First-principles data

| compound | functional | work of separation [J/m²] | shortest distance across [Å] | interface dipole [eV] |
|---|---|---|---|---|
| P41212 TeO2(110) with a C2/c MgGeO3(11-1) overlayer | r2SCAN+rVV10 | 1.27 | 1.83 | 1.53 |
| Fd-3m Ge(110) with a P63/m Si3N4(10-10) overlayer | r2SCAN+rVV10 | 2.12 | 1.90 | 1.47 |